First-principles data

Crystal & Space group & Case & Functional & Remark & Result & expt. \\
\hline
SiWN$_{2}$ & No. 156 & - & PET-OMat-S (machine-learned potential) & - & modulus of rigidity (Hill average) 155.6 GPa; E$_{VRH}$ 393.5 GPa; elastic stiffness coefficient c$_{11}$ 551.6 GPa; elastic stiffness coefficient c$_{12}$ 244.0 GPa; elastic stiffness coefficient c$_{13}$ 116.7 GPa; elastic stiffness coefficient c$_{33}$ 477.6 GPa & - \\
SrMn$_{2}$As$_{2}$ & No. 164 & - & PBEsol & not the ground state & magnetic moment per atom 0.98 μ_B/atom & - \\
ordered HgS$_{0.5}$Se$_{0.5}$ & No. 156 & -3.6% biaxial strain in the (0001) plane, other dimensions held & PBEsol & without LO-TO splitting & highest Γ-point phonon frequency 280 cm^-1 & - \\
alpha-Bi & - & - & revPBE & doubtful & density of states N(E) averaged over approximately E$_{F}$ ± 0.4 eV 0.169 states/eV per atom & - \\
InAlN2 & Pmn21 & - & GW (G₀W₀@PBE) & - & theoretical E$_{g}$ 2.04 eV & Al0.5In0.5N (alloy, wurtzite, P63mc): optical gap 2.56 eV (film, sputtered on sapphire, degenerate n-type 10^20-10^21 cm-3, Burstein-Moss shifted) \\
zinc-blende AlP & - & - & PBE & without LO-TO splitting & highest Γ-point phonon frequency 427 cm^-1 & zone-centre TO phonon 54.5 meV (zincblende) \\
ordered SnS$_{0.5}$Se$_{0.5}$ & No. 123 & +1.6% uniaxial strain along [100], other dimensions held & PBE & - & lowest zone-center optical phonon frequency (negative if imaginary) -102.4 cm^-1 & - \\
Ba2BiSbO6 & Fm-3m & - & PBEsol+D3 & doubtful & harmonic average of the effective mass of holes over crystal directions 0.700 m_e & - \\